compound  symmetry  system  theory  remark  energy barrier for dissociating gaseous H<sub>2</sub>S on the surface from a machine learning force field (MLFF), with structures optimised by the same model [eV]
Sc2Pt3Si5  Cmc21  (010) surface  PET-MAD, on structures that it relaxed and DFT didn't  on (010), with the saddle 0.24 eV below the gas  0.00